Computed values

At the r²SCAN level, the point defect P_Al in corundum (alumina) (overall spin moment 0 μB when the defect charge is -2, 1 μB when it is -3) (remark: one charge is never the lowest (negative U); such values missed their lab check) shows an energy released on relaxing charge state -2 from the equilibrium geometry of charge state -3 to its own of 2.09 eV, a Huang–Rhys factor S for relaxation in charge state -2 from the geometry of charge state -3 of 44, an effective vibrational quantum ħΩ at charge -2 along the generalized coordinate Q between charge states -2 and -3 of 42 meV, an effective vibrational quantum ħΩ at charge -3 along the generalized coordinate Q between charge states -2 and -3 of 44 meV and an emission linewidth at 0 K for hole capture by the -3 charge state of 0.74 eV. At the TASK level, an N vacancy near the interface of SiO2 deposited on the polar faces of GaN (1.3 Å inside GaN from its Ga-polar (0001) interface with SiO2 (interface 1), bonded to 4 Ga) (remark: one site in one model; the defect moves or rebonds away from this site; includes a wider rearrangement of the stack; not converged with the cell's size; the same calculation in HSE06 missed its lab check) shows an effective correlation energy U (negative for negative-U behavior), charge state +2 of -0.22 eV and an effective correlation energy U (negative for negative-U behavior), charge state +1 of 0.88 eV. At the r²SCAN level, Sr-doped polar orthorhombic ZrO2 (Pca2₁) with Sr on 3.12% of cation sites and charge-compensating vacancies on 1.56% of O sites (Zr31SrO63 SQS (one configuration), (001) film strained biaxially by +1%, collective polarization reversal, anions crossing the cation planes, Pbcm-mediated) (remark: not checked against measurements) shows an energy barrier to polarisation reversal, ΔEb of 147.0 meV per formula unit, a ΔE(reversed − initial), same dopant site occupancy of 0.0 meV per formula unit and a Psp (half the switching charge along c) of 67.6 μC/cm². According to r2SCAN+rVV10, w-GaN:B with B at 16.7% of cation sites ((0001)-oriented film at +3% biaxial strain, single Ga40B8N48 special quasirandom structure, lowest unconstrained polarization-switching path found for 48 formula units) has a VTS per cation of 22.06 Å³, a lattice parameter ratio c/a of the transition-state structure of 1.611 and a calculated Eg (at the transition state) of 1.58 eV. According to GGA-PBEsol, the band of the Si-O stretch of OH bonded to Si (mixed with the motion of the slab's own bonds; the lower in wavenumber of 2 such; one mode per cell) at the reacting site before the step O-H* + O-SiMe2(NMe2)* → (O)2SiMe2* + HNMe2 (earlier: SiMe2(NMe2)2 binds at O-H and loses NMe2 as HNMe2) on amorphous SiO2 with 4.1 OH per nm² (1.5 nm² cell) (remark: not checked against measurements; one small patch, and a learned potential made the glass) has an integrated IR absorption intensity per cell, polarised along the surface normal of 5.5 km/mol. According to rev-vdW-DF2, O2 adsorbed on the bare (0001) facet of Co (coverage 1.19 per nm², reacted: split into 2 × O (on Co), 1 O-O bond opened) (remark: the same calculation in r2SCAN+rVV10 missed its lab check; other products may be lower) has a reactive chemisorption energy, gas-phase reference (negative = exothermic) of -5.45 eV. At the HSE06 on r2SCAN geometries level, an O atom (bonded to 1 In, 1 Ga and 1 Zn; 3.20 Å from the defect) at an O vacancy holding one H (charge -1; as H on metal; the missing O was bonded to 1 Ga and 3 Zn; nearest metals Ga at 1.7 Å, Zn at 1.8 Å, Zn at 2.1 Å, Ga at 3.7 Å and In at 3.7 Å) in InGaZnO4 in a low-density amorphous state at 4.75 g/cm³ (remark: such values missed their lab check; a learned potential made the glass; it may ionize in a larger cell; metals trap two of the electrons, and in HSE06 such forms are almost never as stable as charge +1) shows a ¹⁷O quadrupole coupling constant (C_Q) of 5.56 MHz. At the ωB97M-V//ωB97X-D3(BJ) level, the gas-phase dissociative electron attachment e⁻ + Hf(CH2Ph)Cl3 → Hf(CH2Ph)Cl2⁻ (rearranged) + Cl (remark: not checked against measurements) shows a 0 K thermochemical threshold energy of 3.36 eV. According to r2SCAN+rVV10, Sc-doped polar orthorhombic ZrO2 (Pca2₁) with Sc on 6.25% of cation sites and charge-compensating vacancies on 1.56% of O sites (ε = +1% (biaxial), (001) film, Zr30Sc2O63 SQS supercell, uniform P reversal along the tetragonal-mediated path) (remark: not checked against measurements) has an energy barrier to polarisation reversal, ΔEb of 32.4 meV per formula unit, a ΔE(reversed − initial), same dopant site occupancy of 4.4 meV per formula unit and a Psp (half the switching charge along c) of 46.3 μC/cm². At the HSE06 on r2SCAN+rVV10 geometries level, wurtzite AlN with Dy on 16.7% of the cation sites (stress-free, one quasi-random Al40Dy8N48 cell, lowest unconstrained path found for polarization reversal in 48 formula units) (remark: 4f levels left out) shows a calculated Eg (at the transition state) of 4.19 eV. According to r²SCAN, Si on N's site next to interstitial H in beta-Si3N4 (P63/m) (charge 0, C1 but nearly Cs symmetry, local vibrational mode: the highest of 2, mainly a stretch of Si-H) has a H→D isotope shift of the defect's harmonic vibrational frequency of -635.6 cm-1, a harmonic H/D frequency ratio with the defect's H replaced by D of 1.392 and a change in harmonic wavenumber when one silicon-28 atom 1.48 Å from the defect's hydrogen is replaced by silicon-30 of -2.3 cm-1. According to one-shot HSE06 on r2SCAN+rVV10 orbitals and geometries, a substrate-free HfO2 film 12 cation layers thick, cut parallel to the (100) plane of the antipolar Pbca crystal (indexed with a = 10.0 Å, b = 5.2 Å, c = 5.0 Å, no adsorbates) (remark: not checked against measurements; the k-mesh can miss a band edge) has a mean electron affinity χ of the two faces, referenced to the bulk conduction band minimum of 2.50 eV.